DFT results

compound; symmetry; system; method; remark; result
purple plague; No. 225; off-stoichiometric, +0.2 at.% Al; r2SCAN + transition-state theory with r2SCAN vibrations; "this method missed its lab check on diffusion in compounds; a lower path may exist"; "Ea of the net-transport (non-tracer) diffusivity of Au at 300 °C 2.72 eV; log₁₀ of the Au diffusivity for net mass transport (not the tracer diffusivity) in cm²/s at 100 °C -39.0; log₁₀ of the Au diffusivity for net mass transport (not the tracer diffusivity) in cm²/s at 300 °C -26.2; log₁₀ of the Au diffusivity for net mass transport (not the tracer diffusivity) in cm²/s at 400 °C -22.7; pre-exponential factor of the net-transport (not tracer) diffusion coefficient of Au 0.005 cm²/s; activation volume for net-transport (non-tracer) diffusion of Au 0.56 atomic volumes"
rutile TiO2; -; (101) film strained 25% of the way to the lattice of WO2, space group P1, the ideal rutile cell's axes; PBEsol; "the same calculation in r2SCAN+rVV10 missed its lab check; its symmetry isn't settled; r2SCAN+rVV10 missed a lab check of how strain shifts anatase's soft mode; undoped rutile TiO2 comes out much too soft"; "soft phonon frequency for polarization along a 82 cm^-1; soft TO mode frequency for E ∥ b 99 cm^-1; soft-mode frequency along the c axis 82 cm^-1; soft-mode share of the a-axis lattice permittivity 0.20; soft-mode fraction of the ionic dielectric constant along b 0.29; fractional soft-mode contribution to ε_ion along c 0.83"
exchange reaction RhCl(CO)2(g) + Zn(C2H5)2(g) → Rh(C2H5)(CO)2(g) + Zn(C2H5)Cl(g); -; -; r2SCAN-D4 on a saddle from the learned potential OrbMol-v2; "not checked against measurements; DFT didn't confirm this saddle"; transition-state energy without ZPE or thermal corrections vs. the free reactants (singlet route, step 2 of 2) -167.0 kJ mol⁻¹
gallium nitride; No. 186; glide on (10-10) with slip vector 1/3[-12-10], glide-plane interlayer distance 1.82 Å, biaxially stretched by 2% parallel to the slip plane; HSE06 on r2SCAN geometries; not checked against measurements; unstable stacking-fault energy, also relaxed sideways 2660 mJ/m²
AlN(10-10) with one OH adsorbed at each top-layer Al site and one H at each top-layer N site; -; "surface Al atom (bonded to 4 N; 2.6 Å below the surface's top heavy atom; one of 6 alike)"; PBEsol ΔSCF on r2SCAN+rVV10 geometries; "its lab check passed, but had no case like this; the surface is metastable, as it has a lower form"; Al 2p3/2 binding energy shift relative to the substrate peak 0.19 eV
amorphous InGaZnO4 of low density (5.53 g/cm³); -; "Zn atom (with a share of the trapped electrons; neighbours O at 1.97, 2.06 and 2.09 Å; nearest metal In at 2.58 Å; 2.43 Å from the defect) at interstitial H (charge -1; as a hydroxyl; nearest metals Zn at 2.4 Å, Zn at 2.5 Å, Zn at 2.7 Å, In at 3.2 Å and Ga at 3.3 Å)"; r2SCAN; "a learned potential made the glass; it may ionize in a larger cell; metals trap two of the electrons, and in HSE06 such forms are almost never as stable as charge +1; includes a lasting rearrangement of the glass"; increase in s-electron count within the atomic sphere relative to the same atom without the defect 0.07
amorphous SiO2 with 4.1 OH per nm²; -; "reaction O-H* + HfCp(NMe2)3 → O-Hf(C5H5)(NMe2)2* + HNMe2 (HfCp(NMe2)3 = (cyclopentadienyl)tris(dimethylamido)hafnium) at a full inhibitor layer of 1,3-dimethylimidazol-2-ylidene (bound by IMe + H* → C5H9N2*; 0.7 per nm²), 1.45 nm² cell"; HSE06-D3(BJ)//r2SCAN+rVV10; "not checked against measurements; an unconfirmed saddle; one patch of a glass that a learned potential made; the slab has a lower form"; "transition-state energy relative to the separated reactants -1.10 eV; ΔETS, inhibited minus uninhibited surface, each at its best site 0.57 eV"
iridium; No. 225; freestanding (111) thin film (t = 0.67 nm), 3 atomic layers thick, top surface covered by an ordered oxygen overlayer at 7.8 atoms nm⁻², T = 300 K, current ∥ [1-21]; RPBE on rescaled r2SCAN geometries; "not checked against measurements; functionals differ widely on its moments"; "G_ball/W 13.3 G₀/nm; ballistic conductance per unit cross-sectional area 1.54 ×10¹⁵ S/m²; per-area ballistic conductance ratio (G/A)/(G/A)_bulk 0.777; ratio of electrical conductivity to that of the bulk for a common constant relaxation time 0.483; ballistic conductance normalised by that of the bare film for the same transport direction 0.761"
V_O with 2 added H near the a-Al2O3/a-InGa3Zn2O8 interface; -; depth in a-InGa3Zn2O8 = 0.3 Å, relative to interface 1; HISS; "one site in one model; includes a wider rearrangement of the stack; a lower structure may be missing; the passivant doesn't stay bonded at the defect; a nearby site is lower; a lower state of another sort isn't counted; an unsure charge correction; its depth differs with its charge; not checked against measurements"; "total binding energy with respect to 2 isolated H atoms (positive = stable), Fermi level at the a-InGa3Zn2O8 valence band edge 10.14 eV; binding energy of 2 H relative to free atoms (positive = bound), with the Fermi level at midgap of amorphous InGa3Zn2O8 6.33 eV"
CH3C(CH)(O)O adsorbed on Ru(10-11); -; -; optB88-vdW//rev-vdW-DF2; the same calculation in rev-vdW-DF2 missed its lab check; reaction energy to form it from the gases CH4, H2O and H2 2.14 eV
an interstitial O2 molecule in amorphous In-Ga-Zn oxide (In:Ga:Zn = 1:1:2); -; at a site beside a void where it rests at charge 0 as a triplet O2 molecule, with O bonded to no metal, and O bonded to no metal; HISS; "a learned potential made the glass; not checked against measurements, and a related check on crystals missed; one site in one model"; effective electron–electron correlation energy U 0.16 eV
gas-phase dissociation LaH(OMe)2⁻ → La(OMe)2 + H⁻; -; -; ωB97M-V//ωB97X-D3(BJ); not checked against measurements; 0 K dissociation energy 2.54 eV
Zr-doped wurtzite AlN with Zr on 12.5% of cation sites and charge-compensating vacancies on 4.17% of cation sites; -; fully relaxed, single Al40Zr6N48 SQS, single domain; HSE06; not checked against measurements; "elastic stiffness constant C11 336 GPa; elastic stiffness constant C12 141 GPa; elastic stiffness constant C13 113 GPa; elastic stiffness constant C33 264 GPa; elastic stiffness constant C44 107 GPa"
dissociation of adsorbed cyclo[CCHCH2CHCHCHCH2CH] into cyclo[CCCH2CHCHCHCH2CH]* and H* on Rh(111); -; -; rev-vdW-DF2; this method missed its lab check; activation energy (Ea) relative to the adsorbed reactant state 0.45 eV
gas-phase dissociative electron attachment e⁻ + GaMe(OH)2 → Ga(OH)2⁻ + CH3; -; -; r2SCAN-D4//ωB97X-D3(BJ); not checked against measurements; thermochemical threshold at 0 K 1.03 eV
amorphous Ga-Zn oxide (Ga:Zn = 1:1); -; "O atom (bonded to 2 Ga and 1 Zn; 3.08 Å from the defect) at an O vacancy (charge +2; the missing O was bonded to 2 Ga and 1 Zn; nearest metals Zn at 2.7 Å, Ga at 2.7 Å, Ga at 3.1 Å, Zn at 3.7 Å and Ga at 3.8 Å)"; r2SCAN; "not checked against measurements; a learned potential made the glass; without the cell's charged background, about 0.2 eV higher per unit of positive charge; with the core hole its sign may differ"; "O 1s binding energy shift in the initial-state approximation, relative to the O mean in the pristine film 0.12 eV; initial-state O 1s core-level shift (CLS) from the same atom's binding energy in the pristine structure 0.01 eV"
pristine anatase TiO2(101); -; ordered monolayer of the carboxylic acid C3H6O2 (R-COOH → RCOO* + H*, R = ethyl, H* on a surface anion); BEEF-vdW on rev-vdW-DF2 geometries; "not checked against measurements; a small difference, which magnifies errors; at one density or more, protons moved, so the layer isn't quite the equation's product"; reaction energy ΔEr per molecule inserted into the monolayer (from 3.45 to 5.17 molecules/nm², negative if downhill) -1.0 eV
NH3-mediated Si–O bond scission in the SiO2 model cluster Si(OH)F2-OSiH3 in water; -; 3 extra explicit H2O, [etchant] = 1 M, associative pathway; PBE0-D3(BJ)/SMD//B3LYP-D4; this method missed its lab check; "effective activation Gibbs energy at 25 °C (maximum rise above the lowest preceding minimum, reactants and off-path minima included) 75.0 kJ mol⁻¹; log10 of the reaction rate per bond in 1/s from the Eyring equation at 25 °C with 1 M etchant -0.4"
an isolated pair of neutral B and Ar atoms; -; lowest electronic state found, classical scattering by the repulsive part of the potential, by centre-of-mass energy; scalar-relativistic Hartree-Fock; not checked against measurements; "momentum-transfer cross section at 100 eV 2.10 Å²; momentum-transfer cross section at 300 eV 1.03 Å²; momentum-transfer cross section at 1000 eV 0.395 Å²; momentum-transfer cross section at 3000 eV 0.145 Å²"
amorphous HfOF2; -; ligand transfer F* + Hhfac → hfac* + HF, which hands hfac to a top Hf atom (originally bonded to 6 F), 1.39 nm² cell; transition-state theory on rev-vdW-DF2//r2SCAN+rVV10; "r2SCAN+rVV10 missed its lab check on barriers; a higher saddle may lie on the way; one site of one small amorphous model; the barrier may be largely the molecule's release from another site; the products lie above the transition state"; "log10 of the kinetic constant in s⁻¹ for the adsorbed molecule passing over the barrier at 150 °C -2.8; log10 of the kinetic constant in s⁻¹ for the adsorbed molecule passing over the barrier at 250 °C 0.1; log10 of the kinetic constant in s⁻¹ for the adsorbed molecule passing over the barrier at 350 °C 2.1"
uncovered amorphous HfO2 surface; -; ligand transfer O* + CCl4 → O-CCl3* + Cl*, which hands Cl to a top Hf atom (originally bonded to 5 O), 1.19 nm^2 surface supercell; transition-state theory on r2SCAN+rVV10; "not checked against measurements; a lower path may exist; one patch of a glass that a learned potential made"; "log10 of the rate per empty site in s⁻¹ for gas-phase reactant at 1 Torr crossing the barrier at 150 °C 4.4; log10 of the rate per empty site in s⁻¹ for gas-phase reactant at 1 Torr crossing the barrier at 250 °C 4.0; log10 of the rate per empty site in s⁻¹ for gas-phase reactant at 1 Torr crossing the barrier at 350 °C 3.7; log10 of the kinetic constant in s⁻¹ for the adsorbed molecule passing over the barrier at 150 °C 5.4; log10 of the kinetic constant in s⁻¹ for the adsorbed molecule passing over the barrier at 250 °C 6.9; log10 of the kinetic constant in s⁻¹ for the adsorbed molecule passing over the barrier at 350 °C 7.9"
hydroxyl-terminated α-Al2O3(0001) (15.3 μ-OH/nm²); -; "band of the bend of OH bonded to two Al (mixed with the bend of OH bonded to two Al and Mo; the 2nd highest in wavenumber of 4 such; 2 modes per cell) at the reacting site after the step O-H* + MoOCl4 → O-MoOCl3* + HCl, supercell cross-section 1.4 nm²"; r2SCAN+rVV10; "not checked against measurements; the product may have lower forms"; integrated IR absorption intensity per cell, polarised along the surface normal 32 km/mol
4H-silicon carbide; -; pair made of O incorporated on the C sublattice and O at an interstitial site (O_C–O_i), most favourable atomic arrangement for each defect charge; r2SCAN; not checked against measurements; "lowest of the three principal elastic dipole components, charge +2, Fermi level pinned to the VBM (positive = lattice dilation) -9.6 eV; elastic dipole tensor, middle principal component, q = +2, EF at VBM, positive if the defect expands the lattice 7.5 eV; largest principal value of the elastic dipole tensor in charge state +2 with the Fermi level at the VBM (positive for lattice expansion) 40.6 eV"
surface dissociation step Ti(NH2)Cl2* + * → Ti(NH)Cl2* + H* on N/Ti-terminated TiN(100); -; -; rev-vdW-DF2; this method missed its lab check; activation energy (Ea) relative to the adsorbed reactant state 0.96 eV